compound; system; functional; remark; ε(0/-1) − E_VBM, Si₀.₇₅Ge₀.₂₅ [eV]; ε(0/-2) − E_VBM, Si₀.₇₅Ge₀.₂₅ [eV]; ε(-1/-2) − E_VBM, Si₀.₇₅Ge₀.₂₅ [eV]
a Ge dangling bond (backed by two Si and one Ge) with N in place of the Ge near the interface of SiO2 on relaxed Si0.75Ge0.25(001); 0.9 Å into the Si0.75Ge0.25 from interface 1; TASK; "one site in one model; one charge is only metastable; the same calculation in HSE06 missed its lab check"; 1.13; 1.11; 1.10